Simulation summary

Task: estimate the r2SCAN meta-GGA result for Mg6Zn2Se5STe2 in Fmm2.
Answer: alloy formation enthalpy from the Pmm2 parent compounds Mg3ZnSe3Te and Mg3ZnS3Te -0.436 meV per atom